r²SCAN+rVV10 predicts that barium hafnium sulfide (Ba4HfS6) (R-3c, no. 167) has a vibrational free energy at 50 K of 29 meV atom⁻¹, a vibrational free energy at 100 K of 24 meV atom⁻¹, a vibrational free energy at 200 K of 3 meV atom⁻¹, a vibrational free energy at 298 K of -30 meV atom⁻¹, a vibrational free energy at 600 K of -172 meV atom⁻¹ and a vibrational free energy at 1000 K of -420 meV atom⁻¹.